W₂TaKSi₆N₁₂ (P6̄2m, no. 189)
functional: DFT (r2SCAN)
mean atomic volume: 12.0 Å³/atom

Ac₄SbSi₂O₈Cl (P2₁/m, no. 11)
functional: r2SCAN+rVV10
mean atomic volume: 17.7 Å³/atom

Ga₃Co₄Ni₄CuO₁₆ (P4̄m2, no. 115)
functional: DFT (r2SCAN)
mean atomic volume: 9.6 Å³/atom

Cu₅SeS₂ (Cmc2₁, no. 36)
functional: DFT (r2SCAN)
mean atomic volume: 16.6 Å³/atom

AlNiCu₂S₄ (P4̄2m, no. 111)
functional: DFT (r2SCAN)
mean atomic volume: 17.8 Å³/atom

AlNaS₂ (R3̄m, no. 166)
functional: r2SCAN+rVV10
mean atomic volume: 17.7 Å³/atom

Sn₈In₁₁Mg₈As₂₇ (I4̄m2, no. 119)
functional: r2SCAN+rVV10
mean atomic volume: 27.7 Å³/atom

NpB₂C (R3̄m, no. 166)
functional: DFT (r2SCAN)
mean atomic volume: 11.4 Å³/atom

Rh₂AuS₄ (P3̄m1, no. 164)
functional: r2SCAN+rVV10
mean atomic volume: 18.4 Å³/atom

HfNi5Pt5ZnAl8 (I-4)
functional: DFT (r2SCAN)
mean atomic volume: 13.6 Å³/atom

InRh3Te2S3 (P212121)
functional: r2SCAN+rVV10
mean atomic volume: 18.6 Å³/atom

B₁₄As₃P₁₁ (P4̄m2, no. 115)
functional: r2SCAN+rVV10
mean atomic volume: 12.0 Å³/atom

Au₂Li₃Ge₂ (R3̄m, no. 166)
functional: DFT (r2SCAN)
mean atomic volume: 16.2 Å³/atom

In6Ga17IrO36 (P1)
functional: hybrid DFT (HSE06)
mean atomic volume: 11.4 Å³/atom

In₃CdO₅F (I2₁2₁2₁, no. 24)
functional: r2SCAN+rVV10
mean atomic volume: 13.4 Å³/atom

IrOs₃Y₂ (R3̄m, no. 166)
functional: DFT (r2SCAN)
mean atomic volume: 17.9 Å³/atom

Zr₂Sc₂BaSb₂S (I4/mmm, no. 139)
functional: DFT (r2SCAN)
mean atomic volume: 25.3 Å³/atom

K2Pd2Se (I4/mmm)
functional: DFT (r2SCAN)
mean atomic volume: 25.9 Å³/atom

KAg23YNi7F48 (P-1)
functional: r2SCAN+U
mean atomic volume: 13.8 Å³/atom

Ce₄Tl₂O₁₁ (P2₁/c, no. 14)
functional: DFT (r2SCAN)
mean atomic volume: 14.1 Å³/atom

Fe6AlTe3 (Cmcm)
functional: DFT (r2SCAN)
mean atomic volume: 19.6 Å³/atom

Sc2Sn2Ta2N3 (P-3m1)
functional: DFT (r2SCAN)
mean atomic volume: 15.4 Å³/atom

V₁₇S₃₂ (C2/m, no. 12)
functional: DFT (r2SCAN)
mean atomic volume: 18.0 Å³/atom

Ga₃Ni₈LiO₁₆ (C2, no. 5)
functional: r2SCAN+U
mean atomic volume: 9.8 Å³/atom

Ga₂Rh₂NiMn (Immm, no. 71)
functional: DFT (r2SCAN)
mean atomic volume: 13.2 Å³/atom

TiLaClF₆ (P6₃/mmc, no. 194)
functional: DFT (r2SCAN)
mean atomic volume: 16.4 Å³/atom

BeZn₂CdTe₄ (I4̄2m, no. 121)
functional: r2SCAN+rVV10
mean atomic volume: 28.0 Å³/atom

AgLa₂SbO₆ (P2₁/c, no. 14)
functional: DFT (r2SCAN)
mean atomic volume: 14.4 Å³/atom

Cu5Zr12N18 (P-62m)
functional: DFT (r2SCAN)
mean atomic volume: 13.6 Å³/atom

LiCuO2 (P-4m2)
functional: r2SCAN+U
mean atomic volume: 9.8 Å³/atom

Sn₄Rh₃Sb₃O₂₀ (Cmm2, no. 35)
functional: DFT (LDA)
mean atomic volume: 11.2 Å³/atom

Y₇GeSi₈O₂₇N (P1, no. 1)
functional: PBE0
mean atomic volume: 12.5 Å³/atom